Computed values

We ran r2SCAN on HSE06 geometries on substitutional gallium on the hafnium site in HfZrO4 (HZO) (#7) (polar orthorhombic phase, Hf and Zr in alternate (001) planes, charge -2, spin 1/2, about C1 symmetry, nucleus: Zr with 7 O at 2.01 to 2.29 Å, 3.46 Å from the atom with the most spin) (remark: this charge is never the stable one) and found that its ⁹¹Zr quadrupole coupling constant C_Q is -23.7 MHz and its net unpaired spin inside the atomic Voronoi polyhedron is 0.006 electrons.
When the hydrogen–fluorine complex (H_i–F_i) in baddeleyite (zirconia) (charge -1, spin 1/2, about C1 symmetry, nucleus: Zr with 7 O at 2.06 to 2.23 Å, 3.42 Å from the atom with the most spin) is calculated with DD-PBE0 on HSE06 geometries (remark: not checked against measurements; this charge is never the stable one), the ⁹¹Zr quadrupole coupling constant C_Q is -25.8 MHz.